First-principles data

At the r2SCAN and r2SCAN+rVV10 level, SbAs3Se6 in P21/m shows an ε∞ of 15.6, an ionic contribution to the dielectric constant of 54.7, a refraction index of 3.95, a birefringence Δn of 1.339, a reflectance in the transparent region below the gap of 0.355 and an electronic polarizability of 50.8 Å³ per formula unit.
According to r2SCAN with spin–orbit coupling, Sr₂CaP₄ in Fdd2, No. 43 (remark: The undoped crystal's own electrons and holes change the coefficient by 10 μV/K or more up to 10¹⁸ per cm³ at 900 K, and the second set's often at heavier doping and lower temperature too. Those values hang on the gap, and on giving electrons and holes the same relaxation time. r2SCAN usually makes a gap too narrow. HSE06 gives these bands a gap of 1.50 eV) has a ratio of a-axis electrical conductivity to relaxation time at 600 K without doping of 0.00012 ×10¹⁸ per Ω m s, a ratio of a-axis electrical conductivity to relaxation time at 900 K without doping of 0.0080 ×10¹⁸ per Ω m s, a ratio of b-axis electrical conductivity to relaxation time at 600 K without doping of 0.00036 ×10¹⁸ per Ω m s, a ratio of b-axis electrical conductivity to relaxation time at 900 K without doping of 0.022 ×10¹⁸ per Ω m s, a relaxation-time-normalized electrical conductivity of the undoped crystal parallel to the c axis at 600 K of 0.00039 ×10¹⁸ per Ω m s and a relaxation-time-normalized electrical conductivity of the undoped crystal parallel to the c axis at 900 K of 0.022 ×10¹⁸ per Ω m s.
At the r2SCAN with spin–orbit coupling level, conduction electrons in lithium hexahydridoplatinate(IV) (Li₂PtH₆) in Fm3̄m, No. 225 shows a thermopower S with 1e+18 carriers/cm³ at 900 K of -617 μV/K, a thermopower S with 1e+19 carriers/cm³ at 900 K of -419 μV/K, a thermopower S with 1e+20 carriers/cm³ at 900 K of -227 μV/K and a thermopower S with 1e+21 carriers/cm³ at 900 K of -76 μV/K.
According to r2SCAN meta-GGA, monoclinic KClO3 in P21/m has a phonon cut-off frequency ν_max of 1044 cm^-1, a maximum ωLO(Γ) of 1044 cm^-1, a phonon band center of 365 cm^-1, a Debye characteristic temperature from the first moment of the phonon spectrum of 701 K, a largest phonon band gap of 322 cm^-1 and a vibrational energy at 0 K of 67.9 meV atom⁻¹.